selenium monobromide (Se2Br2) (#41)
functional: HSE06 hybrid DFT
theoretical E_gap: 2.32 eV

ScCaNaF6 (#15)
functional: r2SCAN meta-GGA
theoretical E_gap: 6.42 eV

FeTlSe2 (#12)
functional: HSE06 hybrid DFT
theoretical E_gap: 1.67 eV
measured: band gap = 0.68 eV (electrical conductivity vs temperature)

FeThI5Br (P-1)
functional: r2SCAN+U+rVV10
theoretical E_gap: 1.74 eV